DFT results

AlMgLiH6 (11-21) in P321 / r²SCAN / surface energy 0.61 J/m²